Simulation summary

Calculations on Zn replacing Al (Zn_{Al}) in alpha-Al2O3 [R-3c] (net magnetization 1 μB (q = 0), 0 μB (q = -1)) with HSE06 + one-dimensional multiphonon theory (remark: the carrier changes its orbital on the way; from an extrapolated curve; near or past the s-wave limit, so it only shows fast capture; such values missed their lab check badly, and real capture can be far faster) yield a hole capture cross section by direct multiphonon emission at 300 K for the defect in charge state -1 of 2.4e-13 cm², a hole capture cross section by direct multiphonon emission at 150 K for the defect in charge state -1 of 4.6e-13 cm², a hole capture cross section by direct multiphonon emission at 450 K for the defect in charge state -1 of 1.6e-13 cm², a direct multiphonon rate coefficient for hole capture at T = 300 K into the defect with initial charge q = -1 of 1.9e-06 cm³/s and a thermal activation energy of σ_p near 300 K, hole capture by the defect in charge state -1 of -0.02 eV.
Calculations on Ba on Hf's site next to F on O's site in monoclinic HfO2 [P21/c] (on the O site with 3 Hf neighbours at a mean 2.08 Å, net spin 0 μB at charge +1 and 1 μB at charge 0) with HSE06 + one-dimensional multiphonon theory (remark: one charge is never the lowest (negative U); the host also self-traps holes; such values missed their lab check badly, and real capture can be far faster) yield a hole capture cross section by direct multiphonon emission at 300 K for the defect in charge state 0 of 1.8e-18 cm², a hole capture cross section by direct multiphonon emission at 150 K for the defect in charge state 0 of 7.8e-20 cm², a hole capture cross section by direct multiphonon emission at 450 K for the defect in charge state 0 of 7.6e-18 cm², a direct multiphonon rate coefficient for hole capture at T = 300 K into the defect with initial charge q = 0 of 1.2e-11 cm³/s and a thermal activation energy of σ_p near 300 K, hole capture by the defect in charge state 0 of 0.11 eV.
Calculations on Au replacing Sn (Au_{Sn}) in rutile SnO2 (net magnetization 0 μB (q = +1), 1 μB (q = 0)) with HSE06 + one-dimensional multiphonon theory (remark: the carrier changes its orbital on the way; other routes probably dominate; such values missed their lab check badly, and real capture can be far faster) yield a hole capture cross section by direct multiphonon emission at 300 K for the defect in charge state 0 of 4.4e-21 cm², a hole capture cross section by direct multiphonon emission at 150 K for the defect in charge state 0 of 3.1e-21 cm², a hole capture cross section by direct multiphonon emission at 450 K for the defect in charge state 0 of 7.1e-21 cm², a direct multiphonon rate coefficient for hole capture at T = 300 K into the defect with initial charge q = 0 of 4.4e-14 cm³/s and a thermal activation energy of σ_p near 300 K, hole capture by the defect in charge state 0 of 0.03 eV.
With DD-r2SCAN + one-dimensional multiphonon theory with HSE06 coupling, we obtain for Cl replacing O (Cl_{O}) in monoclinic ZrO2 (at the O site with 3 Zr neighbors (average distance 2.09 Å), spin moment 1 μB in the +2 charge state and 0 μB in the +1 charge state) (remark: one charge is never the lowest (negative U); the host also self-traps holes; from an extrapolated curve; such values missed their lab check badly, and real capture can be far faster) a hole capture cross section by direct multiphonon emission at 300 K for the defect in charge state +1 of 7.3e-17 cm².
With r2SCAN + one-dimensional multiphonon theory with HSE06 coupling, we obtain for Bi on Si's site next to C on Si's site in diamond cubic Si [Fd-3m] (net spin 1 μB at charge 0 and 0 μB at charge -1) (remark: such values missed their lab check badly, and real capture can be far faster) an electron capture cross-section σ_n at 300 K via direct multiphonon emission, defect charge q = 0 before capture of 1.4e-14 cm².
With HISS + one-dimensional multiphonon theory with HSE06 coupling, we obtain for the C-F pair (C_{Si}–F_{O}) in α-quartz SiO2 (net magnetization 0 μB (q = +1), 1 μB (q = 0), metastable geometry for q = +1) (remark: it has rearranged away from the named sites; such values missed their lab check badly, and real capture can be far faster) a hole capture cross section by direct multiphonon emission at 300 K for the defect in charge state 0 of 3.9e-24 cm².
Calculations on Cr replacing Hf (Cr_{Hf}) in hafnium zirconium oxide (HfZrO4) [Pc] (net magnetization 1 μB (q = +1), 2 μB (q = 0)) with HSE06 + one-dimensional multiphonon theory (remark: the host also self-traps holes; such values missed their lab check badly, and real capture can be far faster) yield a hole capture cross section by direct multiphonon emission at 300 K for the defect in charge state 0 of 6.6e-16 cm², a hole capture cross section by direct multiphonon emission at 150 K for the defect in charge state 0 of 1.1e-15 cm², a hole capture cross section by direct multiphonon emission at 450 K for the defect in charge state 0 of 4.7e-16 cm², a direct multiphonon rate coefficient for hole capture at T = 300 K into the defect with initial charge q = 0 of 4.8e-09 cm³/s and a thermal activation energy of σ_p near 300 K, hole capture by the defect in charge state 0 of -0.02 eV.
Calculations on the B-vacancy pair (B_{Ga}–V_{N}) in gallium nitride (GaN) (net magnetization 0 μB (q = +3), 1 μB (q = +2)) with DD-r2SCAN + one-dimensional multiphonon theory with HSE06 coupling (remark: one charge is never the lowest (negative U); from an extrapolated curve; other routes probably dominate; such values missed their lab check badly, and real capture can be far faster) yield an electron capture cross-section σ_n at 300 K via direct multiphonon emission, defect charge q = +3 before capture of 2.6e-19 cm².
With HSE06 + one-dimensional multiphonon theory, we obtain for the As-P pair (As_{Ge}–P_{Ge}) in Ge (net magnetization 0 μB (q = +2), 1 μB (q = +1)) (remark: the pair isn't bound at some charges; from an extrapolated curve; other routes probably dominate; such values missed their lab check badly, and real capture can be far faster) an electron capture cross-section σ_n at 300 K via direct multiphonon emission, defect charge q = +2 before capture of 1.2e-15 cm², an electron capture cross-section σ_n at 150 K via direct multiphonon emission, defect charge q = +2 before capture of 1.3e-16 cm², an electron capture cross-section σ_n at 450 K via direct multiphonon emission, defect charge q = +2 before capture of 4.2e-15 cm², an electron capture coefficient C_n at 300 K by direct multiphonon capture, initial charge state +2 of 3e-08 cm³/s and an apparent activation energy for thermally activated electron capture, from σ_n(T) near 300 K, capture at charge +2 of 0.09 eV.
With r2SCAN + one-dimensional multiphonon theory with HSE06 coupling, we obtain for Ag replacing Ga (Ag_{Ga}) in CuAu-I ordered InGaAs2 (net magnetization 0 μB (q = 0), 1 μB (q = -1)) (remark: the spin is unsure; from an extrapolated curve; other routes probably dominate; depends on where the coupling is taken; such values missed their lab check badly, and real capture can be far faster) a hole capture cross section by direct multiphonon emission at 300 K for the defect in charge state -1 of 2e-16 cm².
With r2SCAN + one-dimensional multiphonon theory with HSE06 coupling, we obtain for Ca on Al's site next to a vacancy of Al in wurtzite AlN [P63mc] (net spin 1 μB at charge +1 and 0 μB at charge 0) (remark: the same atoms are lower as another defect; such values missed their lab check badly, and real capture can be far faster) a hole capture cross section by direct multiphonon emission at 300 K for the defect in charge state 0 of 4.6e-18 cm².
With HSE06 + one-dimensional multiphonon theory, we obtain for Ni replacing Ti (Ni_{Ti}) in anatase (TiO2) (net magnetization 1 μB (q = +1), 0 μB (q = 0)) (remark: the same atoms are lower as another defect; a lower electronic state was found; the host also self-traps holes; from an extrapolated curve; such values missed their lab check badly, and real capture can be far faster) a hole capture cross section by direct multiphonon emission at 300 K for the defect in charge state 0 of 3e-15 cm², a hole capture cross section by direct multiphonon emission at 150 K for the defect in charge state 0 of 3.8e-15 cm², a hole capture cross section by direct multiphonon emission at 450 K for the defect in charge state 0 of 2.7e-15 cm², a direct multiphonon rate coefficient for hole capture at T = 300 K into the defect with initial charge q = 0 of 2.9e-08 cm³/s and a thermal activation energy of σ_p near 300 K, hole capture by the defect in charge state 0 of -0.01 eV.
Calculations on the N-Si pair (N_{O}–Si_{Ga}) in indium gallium zinc oxide (InGaZnO4) [P2/m] (ordered cations, at the O site with nearest neighbours 2 Ga + 2 Zn (d_avg = 2.03 Å), spin moment 1 μB in the +3 charge state and 0 μB in the +2 charge state) with HISS + one-dimensional multiphonon theory with HSE06 coupling (remark: the pair isn't bound at some charges; the repulsion is overstated; such values missed their lab check badly, and real capture can be far faster) yield a hole capture cross section by direct multiphonon emission at 300 K for the defect in charge state +2 of 2.8e-21 cm².
With DD-r2SCAN + one-dimensional multiphonon theory with HSE06 coupling, we obtain for the C-H pair (C_{i}–H_{i}) in 4H-SiC [P63mc] (net magnetization 0 μB (q = +1), 1 μB (q = 0)) (remark: depends on where the coupling is taken; such values missed their lab check badly, and real capture can be far faster) a hole capture cross section by direct multiphonon emission at 300 K for the defect in charge state 0 of 2.3e-19 cm².
With HISS + one-dimensional multiphonon theory with HSE06 coupling, we obtain for the N interstitial (N_{i}) in bixbyite In2O3 [Ia-3] (net magnetization 2 μB (q = +1), 1 μB (q = 0)) (remark: other routes probably dominate; such values missed their lab check badly, and real capture can be far faster) an electron capture cross-section σ_n at 300 K via direct multiphonon emission, defect charge q = +1 before capture of 1.8e-17 cm².
With HSE06 + one-dimensional multiphonon theory, we obtain for the Al-O pair (Al_{Si}–O_{N}) in beta-Si3N4 (at the N site with 3 Si neighbors (average distance 1.73 Å), spin moment 0 μB in the 0 charge state and 1 μB in the -1 charge state) (remark: one charge is never the lowest (negative U); one vibration describes it poorly; other routes probably dominate; such values missed their lab check badly, and real capture can be far faster) a hole capture cross section by direct multiphonon emission at 300 K for the defect in charge state -1 of 1.2e-23 cm², a hole capture cross section by direct multiphonon emission at 150 K for the defect in charge state -1 of 5e-24 cm², a hole capture cross section by direct multiphonon emission at 450 K for the defect in charge state -1 of 4.2e-23 cm², a direct multiphonon rate coefficient for hole capture at T = 300 K into the defect with initial charge q = -1 of 1.3e-16 cm³/s and a thermal activation energy of σ_p near 300 K, hole capture by the defect in charge state -1 of 0.06 eV.
With HSE06 + one-dimensional multiphonon theory, we obtain for F replacing O (F_{O}) in Si2N2O [Cmc21] (net magnetization 1 μB (q = 0), 0 μB (q = -1), metastable geometry for q = -1) (remark: one charge is never the lowest (negative U); such values missed their lab check badly, and real capture can be far faster) an electron capture cross-section σ_n at 300 K via direct multiphonon emission, defect charge q = 0 before capture of 1.2e-14 cm², an electron capture cross-section σ_n at 150 K via direct multiphonon emission, defect charge q = 0 before capture of 1.3e-14 cm², an electron capture cross-section σ_n at 450 K via direct multiphonon emission, defect charge q = 0 before capture of 1.3e-14 cm², an electron capture coefficient C_n at 300 K by direct multiphonon capture, initial charge state 0 of 2.1e-07 cm³/s and an apparent activation energy for thermally activated electron capture, from σ_n(T) near 300 K, capture at charge 0 of 0.00 eV.
Calculations on Co replacing Al (Co_{Al}) in rhombohedral LaAlO3 (net magnetization 1 μB (q = +1), 0 μB (q = 0)) with DD-r2SCAN + one-dimensional multiphonon theory with HSE06 coupling (remark: a lower electronic state was found; other routes probably dominate; such values missed their lab check badly, and real capture can be far faster) yield a hole capture cross section by direct multiphonon emission at 300 K for the defect in charge state 0 of 3.8e-18 cm².
With HSE06 + one-dimensional multiphonon theory, we obtain for P on Si's site next to a vacancy of Si in zinc-blende SiGe [F-43m] (an ordered alloy, net spin 2 μB at charge -1 and 1 μB at charge -2) (remark: the same atoms are lower as another defect; the spin is unsure; from an extrapolated curve; other routes probably dominate; such values missed their lab check badly, and real capture can be far faster) a hole capture cross section by direct multiphonon emission at 300 K for the defect in charge state -2 of 9.4e-23 cm², a hole capture cross section by direct multiphonon emission at 450 K for the defect in charge state -2 of 2.3e-20 cm², a direct multiphonon rate coefficient for hole capture at T = 300 K into the defect with initial charge q = -2 of 1.6e-15 cm³/s and a thermal activation energy of σ_p near 300 K, hole capture by the defect in charge state -2 of 0.38 eV.
Calculations on the Ga-vacancy pair (Ga_{Zn}–V_{Zn}) in zinc oxide (ZnO) (net magnetization 2 μB (q = +1), 1 μB (q = 0)) with HISS + one-dimensional multiphonon theory with HSE06 coupling (remark: from an extrapolated curve; other routes probably dominate; such values missed their lab check badly, and real capture can be far faster) yield an electron capture cross-section σ_n at 300 K via direct multiphonon emission, defect charge q = +1 before capture of 3.4e-20 cm².
Calculations on the S vacancy (V_{S}) in zincblende ZnS (net magnetization 0 μB (q = 0), 1 μB (q = -1)) with DD-r2SCAN + one-dimensional multiphonon theory with HSE06 coupling (remark: from an extrapolated curve; other routes probably dominate; such values missed their lab check badly, and real capture can be far faster) yield an electron capture cross-section σ_n at 300 K via direct multiphonon emission, defect charge q = 0 before capture of 1.3e-17 cm².
With HSE06 + one-dimensional multiphonon theory, we obtain for the Hf-vacancy pair (Hf_{Ga}–V_{Ga}) in beta-Ga2O3 [C2/m] (Ga sites: CN = 4 to O, d_avg = 1.84 Å, and CN = 4 to O, d_avg = 1.84 Å, M = 1 μB (q = -1), 0 μB (q = -2), metastable at q = -1) (remark: it has rearranged away from the named sites; one charge is never the lowest (negative U); the carrier changes its orbital on the way; the host also self-traps holes; from an extrapolated curve; near or past the s-wave limit, so it only shows fast capture; such values missed their lab check badly, and real capture can be far faster) a hole capture cross section by direct multiphonon emission at 300 K for the defect in charge state -2 of 1.1e-13 cm², a hole capture cross section by direct multiphonon emission at 150 K for the defect in charge state -2 of 1.9e-13 cm², a hole capture cross section by direct multiphonon emission at 450 K for the defect in charge state -2 of 7.4e-14 cm², a direct multiphonon rate coefficient for hole capture at T = 300 K into the defect with initial charge q = -2 of 6.4e-07 cm³/s and a thermal activation energy of σ_p near 300 K, hole capture by the defect in charge state -2 of -0.02 eV.